Calculations on the reaction O-H* + HfCp2Cl2 → O-Hf(C5H5)2Cl* + HCl (HfCp2Cl2 = dichlorobis(cyclopentadienyl)hafnium) at a full inhibitor layer of (dimethylamino)trimethylsilane (bound by SiMe3(NMe2) + H* → SiC3H9* + C2H7N; 2.8 per nm²) on amorphous SiO<sub>2</sub> surface bearing 4.1 OH groups per nm² (1.45 nm² cell, gas at 10 Pa) with transition-state theory on ωB97M-V//r2SCAN+rVV10 (remark: not checked against measurements; a higher saddle may lie on the way; one patch of a glass that a learned potential made; the slab has a lower form; with estimated vibrations) yield a base-10 logarithm of the unimolecular rate constant from the adsorbed state in s⁻¹ at 250 °C of -17.4.

With transition-state theory on ωB97M-V//r2SCAN+rVV10, we obtain for the reaction SiMe2Cl2 → SiMe2Cl* + Cl* (SiMe2Cl2 = dichlorodimethylsilane) on amorphous Al<sub>2</sub>O<sub>3</sub> surface bearing 7.2 OH groups per nm² (1.11 nm² cell, gas at 10 Pa) (remark: r2SCAN+rVV10 missed its lab check on sticking probabilities; a lower path may exist; one patch of a glass that a learned potential made; the slab has a lower form; with estimated vibrations) a base-10 logarithm of the unimolecular rate constant from the adsorbed state in s⁻¹ at 250 °C of 1.2.

Calculations on the reaction Mo(CO)6 → MoC6O6(NH2)* (in which the surface's Si-N bond parts, with what it took from the surface in brackets) at a full inhibitor layer of HCOOH (bound by HCOOH + NH2* → CHO2* + NH3; 4.3 per nm²), less one molecule per cell, on a-Si<sub>3</sub>N<sub>4</sub> surface bearing 4.3 NH<sub>2</sub> groups and 4.3 NH groups per nm² (1.16 nm² cell, gas at 10 Pa) with transition-state theory on HSE06-D3(BJ)//r2SCAN+rVV10 (remark: not checked against measurements; an unconfirmed saddle; its edge-sharing tetrahedra may be unusually reactive; one patch of a glass that a learned potential made; the slab has a lower form; with estimated vibrations) yield a base-10 logarithm of the unimolecular rate constant from the adsorbed state in s⁻¹ at 250 °C of -1.3.

Calculations on the reaction Hf(MeCp)2Me(OMe) → Hf(MeCp)2(OMe)* + Me* (Hf(MeCp)2Me(OMe) = methoxo(methyl)bis(methylcyclopentadienyl)hafnium) at a full inhibitor layer of trimethoxy(propyl)silane (bound by Si(nPr)(OMe)3 → SiC6H15O3* + ½ H2; 1.9 per nm²) on bare Ru(0001) slab (1.57 nm² cell, gas at 10 Pa) with transition-state theory on optB88-vdW//r2SCAN+rVV10 (remark: not checked against measurements; an unconfirmed saddle; with estimated vibrations) yield a base-10 logarithm of the unimolecular rate constant from the adsorbed state in s⁻¹ at 250 °C of -10.3.

With transition-state theory on HSE06-D3(BJ)//r2SCAN+rVV10, we obtain for the reaction O-H* + Hf(MeCp)2Me2 → O-Hf(MeCp)Me2* + MeCpH (Hf(MeCp)2Me2 = dimethylbis(methylcyclopentadienyl)hafnium) at a full inhibitor layer of bis(dimethylamino)dimethylsilane (bound by SiMe2(NMe2)2 + H* → SiC4H12N* + C2H7N; 1.7 per nm²), less one molecule per cell, on amorphous HfO<sub>2</sub> surface bearing 6.7 OH groups per nm² (1.19 nm² cell, gas at 10 Pa) (remark: not checked against measurements; an unconfirmed saddle; one patch of a glass that a learned potential made; with estimated vibrations) a base-10 logarithm of the unimolecular rate constant from the adsorbed state in s⁻¹ at 250 °C of -12.1.

With transition-state theory on rev-vdW-DF2//r2SCAN+rVV10, we obtain for the reaction SiMe3Cl → SiMe3* + Cl* (SiMe3Cl = chlorotrimethylsilane) on bare W(110) slab (1.13 nm² cell, gas at 10 Pa) (remark: this method missed its lab check on sticking probabilities) a base-10 logarithm of the unimolecular rate constant from the adsorbed state in s⁻¹ at 250 °C of 7.4.